{"compound": "monoclinic gallia", "system": "calcium–chlorine defect pair (Ca_Ga–Cl_O), charge +2, spin 1, on the Ga site with 4 O at a mean 1.84 Å and the O site with 3 Ga at a mean 1.91 Å, about C1 symmetry, nucleus: Ga with 6 O at 1.88 to 2.07 Å, 3.89 Å from the atom with the most spin", "method": "DD-PBE0 on HSE06 geometries", "⁶⁹Ga quadrupole coupling constant [MHz]": -28.3, "Voronoi spin population of the atom [electrons]": -0.011}
{"compound": "gallium(III) nitride", "system": "iron–tin defect pair (Fe_Ga–Sn_Ga), charge +1, spin 5/2, about Cs symmetry, nucleus: Ga with 4 N at 1.94 to 1.95 Å, 3.19 Å from the atom with the most spin, mean of 2 alike", "method": "PBEsol on HSE06 geometries", "⁶⁹Ga quadrupole coupling constant [MHz]": -2.82, "Voronoi spin population of the atom [electrons]": 0.014}